Calculated properties

Crystal & Symmetry & System & Method & Remark & Result \\
\hline
trigonal Au$_7$In$_3$ & P$\bar{3}$c1 & mercury-on-gold substitution (Hg$_{\mathrm{Au}}$) (next to 7 Au and 3 In), 1 out of 42 & DFT (LDA) & doubtful: it includes the strain energy of another functional's geometry & energy of substitution 0.39 eV \\
rhombohedral AuBa$_3$Ca & R$\bar{3}$m & sodium-on-calcium substitution (Na$_{\mathrm{Ca}}$), 1 out of 7 & DFT-HSE06 & - & D(E) averaged from about 0.4 eV below to about 0.4 eV above E$_F$ 1.006 states/eV per atom \\